solid Al(C11H20N2)(Me)3 (C11H20N2 has SMILES CC(C)(C)n1[c-][n+](C(C)(C)C)cc1), molecular solid, P21/c, 4 f.u. per primitive cell by rev-vdW-DF2 => mean Al-C bond length 2.054 Å, shortest intermolecular H-H contact 2.20 Å, shortest intermolecular C-C contact 3.40 Å, shortest intermolecular C-H contact 2.86 Å, shortest intermolecular Al-C contact 4.38 Å